- beta-gallium(III) oxide, nitrogen-for-oxygen substitution paired with a titanium-for-gallium substitution, in its lowest form at each charge: r²SCAN (remark: not checked against measurements) relaxation volume of the defect with charge 0 2.7 Å3, rate of change of formation energy with (001) in-plane biaxial tensile strain at charge 0 -53 meV/%, strain derivative of the defect formation energy under uniaxial tension along [100], charge state 0 -18 meV/%